Computed values

Task: estimate the MACE-MPA-0 (machine-learned potential) result for monoclinic AgAl6CuNi4 (C2/m).
Answer: lowest Γ-point phonon frequency excluding acoustic modes (imaginary reported as negative) 41.33 1/cm

Task: estimate the PBEsol result for rhombohedral Ga2Mg2O5 (R3m).
Answer: lowest Γ-point phonon frequency excluding acoustic modes (imaginary reported as negative) 66.44 1/cm, ε∞ (isotropic average) 3.800, direction-averaged n(0) 1.949 and refractive index difference ne − no -0.077